With r2SCAN (our DFT code, on a learned potential's structure), we obtain for the (10-14) ruthenium grain boundary containing a substitutional sulfur impurity at its compact site a specific resistance γR of 0.6847 fΩ m².
Calculations on form II of the (11-23) grain boundary in Ru with LDA (CP2K, on a learned potential's structure) yield a specific resistance γR of 0.6466 fΩ m².
With r2SCAN (our DFT code, free layers: 2, k points: 12, layers: 4), we obtain for O2 on Pd(111), with oxygen at 1/4 ML a dissociation barrier of O2 of 0.76 eV, an O2 adsorption energy (dissociative) of -1.17 eV and a work function before O2 adsorption of 5.79 eV.
Calculations on a Σ3(111) grain boundary in Cu with C in hole 2 and C in hole 3 and its roomy atom taken out and its tight atom taken out, in a 2-fold cell with PET-MAD (a learned potential) yield a per-defect segregation energy of -0.623 eV, a grain boundary energy of -0.142 J/m² and an excess volume per unit area of 3.95 Å.
With DFT (r2SCAN), we obtain for a Σ9(221) boundary in copper with sulfur replacing the host atom at the tightly packed site a per-defect segregation energy of -0.546 eV, a grain boundary energy of 0.411 J/m², an excess volume per unit area of 1.05 Å and a specific resistance γR of 0.6958 fΩ m².